Calculated properties

Crystal  System  Theory  Remark  Fraction of N character at the top of the valence band  Fraction of O character at the top of the valence band  Fraction of Ti character at the top of the valence band  Titanium character of the conduction-band-edge states
antimony- and nitrogen-doped TiO2 anatase (1 Sb in place of titanium and 1 N in place of oxygen in 8 formula units)  most stable configuration found, cell and ions fully relaxed, Cm symmetry  r²SCAN+rVV10  not checked against measurements  0.45  0.43  0.11  0.98